Computed values

At the r2SCAN+rVV10 level, a P atom (bonded to 3 H, and to Hf of the surface) of intact adsorbed PH3 on amorphous HfO₂ surface with OH at an areal density of 6.7 nm⁻² (coverage 0.84 × 10¹⁴ cm⁻²) (remark: one small patch, and a learned potential made the glass) shows a shortest P-H bond distance of 1.41 angstrom, a longest P–H bond length of 1.42 angstrom, a r(P_ads–Hf_surf) of 2.98 angstrom and a height above the topmost non-hydrogen atom of the adsorbate-free surface of -1.1 angstrom.